Calculated properties

Crystal	Symmetry	Method	Result
sodium cerium tin selenide (Na₃CeSn₂Se₆)	C2/m, no. 12	r2SCAN+rVV10	mean atomic volume 25.7 Å3/atom
Y2PdAl	P4/mmm	r2SCAN	CIELAB lightness 74; CIELAB red-green coordinate a* 2; CIELAB b* (+ yellow, − blue) 7; CIELAB chroma C* 7
Sc2HfNbO	P4/mmm	r2SCAN	imaginary part of the dielectric constant due to interband transitions at 0.5 eV 83; imaginary part of the dielectric constant due to interband transitions at 0.75 eV 43; imaginary part of the dielectric constant due to interband transitions at 1 eV 26; imaginary part of the dielectric constant due to interband transitions at 1.25 eV 20; imaginary part of the dielectric constant due to interband transitions at 1.5 eV 24; imaginary part of the dielectric constant due to interband transitions at 2 eV 21
plutonium sulfide (Pu₅S₆)	C2/m, no. 12	r2SCAN	dNN(Pu–S) 2.77 angstrom